DFT results

Calculations on MnPO4·H2O (C2/c) with r2SCAN+U yield a density of 3.13 g/cm³ and an energy above competing phases of -35 meV/atom.
With r2SCAN+rVV10, we obtain for Sc₆SbSe₅ (No. 12) a density of 5.19 g/cm³, an energy above competing phases of 39 meV/atom, a cohesive energy of 5.17 eV/atom and a states at Fermi level of 0.54 per eV per atom.
With revTPSS, we obtain for CaGe (No. 63) a density of 3.84 g/cm³ and a states at Fermi level of 0.43 per eV per atom.
With r2SCAN+rVV10, we obtain for Ca₅Al₂Bi₆ (No. 55) a density of 6.32 g/cm³, an energy above competing phases of -6 meV/atom, a cohesive energy of 3.36 eV/atom and a states at Fermi level of 0.18 per eV per atom.